[HISS] regular Si-Si bond with an added F atom near the SiO2/relaxed Si0.25Ge0.75(001) interface, in the Si0.25Ge0.75, 0.7 Å away from interface 2 (remark: one site in one model; shallow levels aren't counted; the passivant doesn't stay bonded at the defect; the defect moves or rebonds away from this site): q(EF = E_VBM), Si0.25Ge0.75 = 1 e, equilibrium charge state with EF at the conduction band edge of Si0.25Ge0.75 = -1 e